* triclinic NaAuI4O12 in P1, Zr substituting for I (Zr_I) (site 2 of 4), 1 in 8: PBEsol net spin moment of the cell 1 μB, largest spin moment on one atom 0.236 μB